Ga2AlPAs2 in I-4m2, No. 119 by DFT-r2SCAN => calculated bandgap 1.8 eV
Pb3Zn2SeTe4 in R3m by DFT-HSE06 => calculated bandgap 1.1 eV
Mo3Co in Immm, No. 71, +1% [001] uniaxial strain by PBEsol+DMFT => calculated bandgap 0.0 eV
RhGe2 in Fm-3m, No. 225 by SCAN => calculated bandgap 0.0 eV
Sc3Cu3SiGe2 in P-62m by DFT-HSE06 => calculated bandgap 0.0 eV
In3Pd2Rh in P4/mmm, No. 123 by DFT-PBEsol => calculated bandgap 0.0 eV
GaRbH4 in F-43m, No. 216, +0.5% biaxial strain parallel to (111) by DFT-PBEsol => calculated bandgap 4.5 eV
VZrHf2N4 in Pmm2, No. 25, in the Hf2ZrTaN4 lattice by DFT-HSE06 => calculated bandgap 0.0 eV
scheelite-type yttrium orthovanadate in I4_1/a, No. 88 by RS-DDH => calculated bandgap 4.7 eV [measured: YVO4 (I41/amd): optical gap 4.0 eV (approximate absorption edge)]
LaRh2Zn2B in P4/mmm by HSE12s => calculated bandgap 0.0 eV
Zn3CaSe4 in P-43m, No. 215 by GLLB-SC => calculated bandgap 2.5 eV
Li2NaO3 in R32, No. 155 by DFT-r2SCAN => calculated bandgap 2.4 eV
Ga4Te5Se in Cm by DFT-r2SCAN => calculated bandgap 0.5 eV
Ga2AlNP2 in I-4m2 by DFT (LDA) => calculated bandgap 0.7 eV
PbIn2Br2I2 in C2/m, No. 12 by WC => calculated bandgap 1.2 eV
InPt2Mg in P4/mmm, No. 123 by DFT-PBEsol => calculated bandgap 0.0 eV